Simulation summary

When the reaction Rh(acac)(cod)(g) + 11 O2(g) → Rh(s) + 11 CO2(g) + 2 CO(g) + 19/2 H2(g) (acac: acetylacetonate, cod: 1,5-cyclooctadiene) is calculated with ωB97M(2) with measured sublimation enthalpies (remark: the same calculation in ωB97M-V missed its lab check), the reaction enthalpy ΔH at T = 298 K is -43.23 eV.
When the reaction Ir(acac)(CO)2(g) + 27/2 H2O2(g) → Ir(s) + 7 CO2(g) + 17 H2O(g) (acac: acetylacetonate) is calculated with ωB97M-V with measured sublimation enthalpies (remark: this method missed its lab check), the reaction enthalpy ΔH at T = 298 K is -44.69 eV.